According to PET-MAD corrected by r²SCAN, by classical dynamics, MoCu2O4 (space group I-4) (element: Cu, temperature: 600, vacancies: 0) has a log10 of Cu's tracer diffusion coefficient (or its upper limit) at 600 K in the perfect crystal, in dynamics under a potential corrected by DFT of -6.54 cm²/s, a log10 of Cu's ionic conductivity (or its upper limit) at 600 K in the perfect crystal, in dynamics under a potential corrected by DFT of -1.67 S/cm and an activation energy of Cu's diffusion in the perfect crystal, in dynamics under a potential corrected by DFT of 0.68 eV.